DFT results

Crystal, Symmetry, Functional, Remark, Enthalpy of formation [eV atom⁻¹]
magnesium mercury sulfide (MgHg2S3), "Cc, monoclinic", WC, doubtful: it includes the strain energy of another functional's geometry, -0.61
Ga4CdSb4Se, "Cm, monoclinic", DFT (PBEsol), doubtful: it relaxed to a cell whose proportions differ from the given one's by over 8%, -0.20
C2H4O2SSe, Pc, DFT (PBEsol), doubtful: it includes the strain energy of another functional's geometry, -0.29
HgAsP, "C2, monoclinic", DFT-LDA, doubtful: it includes the strain energy of another functional's geometry, 0.09